First-principles data

WC gives aluminum arsenide (AlAs) (ε_biax = -2.4% in the (110) plane) (remark: doubtful: the result may have an error that comes from the set-up or the analysis) an electron band mass of 0.31 m_0. As measured, unstrained AlAs (F-43m) has an electron mass of 0.71 m_e (density-of-states, X minimum).

BLYP gives AlB2-type yttrium diboride a basal-plane ρλ of 11.25 10⁻¹⁶ Ω m² and a c-axis resistivity scaling figure of merit (ρ0λ) of 14.77 10⁻¹⁶ Ω m².

vdW-DF2 predicts that GaLi (space group Fd3̄m) (ε_biax = -2% in the (001) plane) has a ⟨vF⟩ of 7.327 10⁵ m/s, an energy relative to the unstrained structure of 1.113 meV/atom and an average in-plane stress (σxx + σyy)/2 (tensile > 0) of -0.493 GPa.

PBE predicts that ScAlN2 (space group P-4m2) (-2.4% biaxial strain in the (001) plane, other dimensions held) has a softest optical mode frequency at q = 0 (negative if unstable) of 260.5 cm-1.